Computed values

monoclinic BLiO₄Si (space group No. 7) / r²SCAN, for one domain at 0 K / magnitude of the longitudinal piezoelectric coefficient d33 along c 2.2 pC/N